{"formula": "cubic C", "sg": "Fd-3m", "case": "O–O complex (O_C–O_C), charge +1, spin 1/2, about Cs symmetry, nucleus: C with 4 C at 1.47 to 1.55 Å, 1.47 Å from the atom with the most spin, mean of 2 alike", "xc": "PBEsol on HSE06 geometries", "isotropic ¹³C hyperfine coupling a [MHz]": -20.5, "axial ¹³C hyperfine coupling b (A∥ = a + 2b) [MHz]": 1.18, "net spin on the atom (in its Voronoi cell) [electrons]": 0.006}
{"formula": "4H-SiC", "sg": "P63mc", "case": "Al on Si's site next to Be on Si's site, 4H polytype, charge 0, spin 1/2, on the hexagonal site of Si and the quasi-cubic site of Si, about Cs symmetry, nucleus: C with 3 Si at 1.86 to 1.87 Å and 1 Be at 2.10 Å, with the most spin, mean of 2 alike", "xc": "r2SCAN on HSE06 geometries", "remark": "the ground state is unsure; may be spin-contaminated; in a test radical the isotropic part was over 25% off the all-electron value", "isotropic ¹³C hyperfine coupling a [MHz]": 62.1, "axial ¹³C hyperfine coupling b (A∥ = a + 2b) [MHz]": 30.7}